DFT results

Y3MnAl3Si2 (space group P-62m) by hybrid DFT (HSE06) (remark: not the ground state) => magnetic moment per atom 0.35 μB per atom
Rb3Mn2Br7 (space group I4/mmm) by r2SCAN+rVV10 (remark: not the ground state) => magnetic moment per atom 0.83 μB per atom